Calculated properties

We ran PET-MAD-S 1.6 (machine-learned potential) on Al2GaInSb4 in No. 25 and found that its min. optical phonon freq. at Γ (imag. as negative) is 43.08 cm⁻¹, its average lattice thermal conductivity at 300 K is 16.47 W/m·K and its direction-averaged lattice contribution to the thermal conductivity at 300 K with every element isotopically pure is 16.61 W/m·K.
We ran PBEsol on Al4Ag in No. 87 and found that its min. optical phonon freq. at Γ (imag. as negative) is 98.69 cm⁻¹.
We ran HISS on ZrV2N in No. 65 (remark: doubtful: the k-mesh, or the interpolation on it, may be too coarse) and found that its min. optical phonon freq. at Γ (imag. as negative) is 174.0 cm⁻¹.
When TlBa2SbO6 in No. 87 (pressure: 4 GPa) is calculated with r²SCAN, the min. optical phonon freq. at Γ (imag. as negative) is 45.49 cm⁻¹.
When SnIrZrLi in No. 216 is calculated with LDA, the min. optical phonon freq. at Γ (imag. as negative) is 164.7 cm⁻¹.
When Rh5Ag2 in No. 139 (+3% axial strain in the [001] direction) is calculated with PBEsol, the min. optical phonon freq. at Γ (imag. as negative) is 62.63 cm⁻¹.
We ran PBEsol on Ag7Ni in No. 225 and found that its min. optical phonon freq. at Γ (imag. as negative) is 58.92 cm⁻¹, its dimensionless electron–phonon coupling λ_el-ph is 0.091 and its electron mean free path at 300 K is 44.47 nm.
When Sn3SSe5 in No. 146 (+1.2% shear deformation between [1-100] and [11-20]) is calculated with rVV10, the min. optical phonon freq. at Γ (imag. as negative) is 54.76 cm⁻¹.
When tetragonal zircon BiVO4 in I41/amd (+0.75% biaxial strain in the (001) plane) is calculated with HSE06, the min. optical phonon freq. at Γ (imag. as negative) is 34.58 cm⁻¹.
We ran Stillinger-Weber (force field) on ZnCd5Se2Te4 in No. 156 and found that its min. optical phonon freq. at Γ (imag. as negative) is 26.31 cm⁻¹.
We ran HSE06 on AlHg3La in No. 107 (-1% biaxial strain parallel to (001)) and found that its min. optical phonon freq. at Γ (imag. as negative) is 42.09 cm⁻¹.
We ran HSE06 on ZnCaOTe in No. 186 and found that its min. optical phonon freq. at Γ (imag. as negative) is 39.97 cm⁻¹.
We ran SevenNet-0 (machine-learned potential) on Mo5Sc in No. 12 (-1.5% biaxial strain parallel to (001)) and found that its min. optical phonon freq. at Γ (imag. as negative) is 68.08 cm⁻¹.
We ran HSE06 on Ag2CdGeS3Se in Cm and found that its min. optical phonon freq. at Γ (imag. as negative) is 39.17 cm⁻¹.
When HfPt3S8 in P-3m1 (-3% biaxial strain in the (0001) plane) is calculated with MACE-MPA-0+D3(BJ) (machine-learned potential), the min. optical phonon freq. at Γ (imag. as negative) is 15.35 cm⁻¹.
When Zn2Zr3Sc2 in No. 160 is calculated with PET-MAD-S 1.6 (machine-learned potential), the min. optical phonon freq. at Γ (imag. as negative) is 74.76 cm⁻¹.
When In4AlN4Sb in R3m is calculated with r²SCAN, the min. optical phonon freq. at Γ (imag. as negative) is 38.51 cm⁻¹.
We ran SevenNet-l3i5 (machine-learned potential) on Al2GaCo in No. 63 and found that its min. optical phonon freq. at Γ (imag. as negative) is 80.80 cm⁻¹.
We ran LDA on ScLuSe2BrCl in No. 25 and found that its min. optical phonon freq. at Γ (imag. as negative) is 53.09 cm⁻¹.
We ran r²SCAN on Bi4Sc7Zr in No. 121 (lattice fixed to that of ZrSc7Sb4) and found that its min. optical phonon freq. at Γ (imag. as negative) is 63.25 cm⁻¹.
When SnInZr in No. 63 is calculated with r²SCAN, the min. optical phonon freq. at Γ (imag. as negative) is 64.26 cm⁻¹.
We ran rigid-ion Morse (force field) on Ba4SiGeO8 in No. 31 and found that its min. optical phonon freq. at Γ (imag. as negative) is -68.70 cm⁻¹.
When Sc3N2 in No. 166 is calculated with PET-OMat-S (machine-learned potential), the min. optical phonon freq. at Γ (imag. as negative) is 135.2 cm⁻¹.
When TaRhIrAl in Pmmm is calculated with vdW-DF-cx, the min. optical phonon freq. at Γ (imag. as negative) is -31.06 cm⁻¹.